Computed values

Compound & Symmetry & Theory & Remark & Result & expt. \\
\hline
CuNi2CrO6 & P21/m & r2SCAN+U & - & total magnetic moment per atom 0.1 μB/atom & - \\
tetragonal ZnIr2W2O10 & P42/mnm & B3LYP & - & calculated band gap 2.1 eV & - \\
triclinic Gd3Y5O12 & P1 & r²SCAN & the magnetic order is undecided & total magnetic moment per atom 0.3 μB/atom & - \\
tetragonal Mg4ScPS4 & I4/m & AFQMC on cohesion (with the RPA's size correction) & - & E_coh (AFQMC) 4.23 eV per atom; correlation share of E_coh 34 % & - \\
monoclinic lithium iron fluorosulfate & C2/c & r2SCAN+U & - & formation energy per atom -2.0 eV per atom & - \\
Ti5Co8Cu2In5 & I4/m & r²SCAN & - & rigidity modulus 78 GPa; modulus of elasticity 198 GPa & - \\
triclinic PtVSbS6 & P-1 & r2SCAN+rVV10 & - & atomic volume 20 A^3/atom & - \\
hexagonal VMo3N4 & P63mc & GGA-PBEsol & - & rigidity modulus 223 GPa; modulus of elasticity 555 GPa & - \\
chalcopyrite-ordered GaSb0.5As0.5 & - & DD-r2SCANH with spin-orbit coupling & - & calculated band gap 0.9 eV & GaSb0.5As0.5 (alloy, F-43m): band gap 0.81 eV \\
tetragonal Sr2NiRhO6 & I4/m & r2SCAN+U & - & total magnetic moment per atom 0.0 μB/atom & - \\
tetragonal Hf2Nb2Fe4Ge3Si4 & I4/mmm & r²SCAN & - & B0 166 GPa & - \\
TlCd2AuS4 & I4/m & derived from AFQMC on cohesion (with the RPA's size correction) & - & electron correlation contribution to the cohesive energy 1.61 eV per atom & - \\